Computed values

Ag2 Mn3 O12 V3 (No. 15) / r2SCAN+U / calculated band-gap energy 0.3 eV
Hf1 O4 Si1 (No. 141), P-H pair (P_Si–Hᵢ) / DFT (r2SCAN) / metastable (+2/+1) CTL above the VBM 4.71 eV / metastable (+1/0) CTL above the VBM 2.00 eV / metastable (0/-1) CTL above the VBM 5.60 eV / metastable (-1/-2) CTL above the VBM 4.64 eV / metastable (-2/-3) CTL above the VBM 6.28 eV
ordered Hf₀.₅Zr₀.₅O₂ (No. 7), Sc-Ti pair (Sc_Hf–Ti_Hf), ordered arrangement of the alloy atoms / hybrid DFT (HSE06) (remark: the host may rearrange around Sc_Hf–Ti_Hf(+2); the host may rearrange around Sc_Hf(+1); the host may rearrange around Ti_Hf(+2)) / pair binding energy (energy released on pairing) for Fermi level at the host's own trapped hole's level -0.06 eV
chalcopyrite GaAs₀.₅P₀.₅ (No. 122), P interstitial (Pᵢ), under the most favorable growth conditions for the defect / r2SCAN with HSE06 band edges / ΔE_f(q = +1) with the Fermi energy at the VBM 2.79 eV / ΔE_f(q = 0) with the Fermi energy at the VBM 3.59 eV / ΔE_f(q = -1) with the Fermi energy at the VBM 4.57 eV
Ti3Rh2Pt (Cmmm), (110) surface, ending in half a plane of Pt over Ti / DFT (r2SCAN) / scalar surface stress ½ Tr f (positive if tensile) 3.4 N/m
bixbyite In₂O₃, Mg-N pair (Mg_In–N_O) / PBE0 / metastable (+3/+2) CTL above the VBM 1.38 eV
rock-salt BaO (Fm-3m) / r2SCAN with HSE06 band edges / Fermi-level limit for hole doping measured upward from the top of the valence band 0.24 eV / n-type pinning energy below the conduction band minimum -0.81 eV
Ga1 Ni2 (No. 194), neutral Ga monovacancy (V_Ga), μ_Ga at the Ga-rich limit / DFT (r2SCAN) (remark: Another defect let the crystal relax to a form that is 6 meV per atom lower, so the crystal may be unstable, though in a metal so small a gain may come from the sampling of k-points) / ΔE_f without atomic relaxation 3.18 eV / change in total magnetization 0.0 μB